First-principles data

According to HISS, a Ga dangling bond with three N back-bonds where Zn replaces the Ga, near the Si₃N₄/GaN interface on the polar faces (in the GaN, 0.6 Å away from interface 1 with Si₃N₄, gallium face (0001)) (remark: one site in one model; a hybrid's energy for a metal is a doubtful reference; not checked against measurements) has a passivation reaction energy (negative if exothermic) exchanging atoms with hcp Zn and α-Ga (Fermi level at mid-gap of GaN) of 0.56 eV.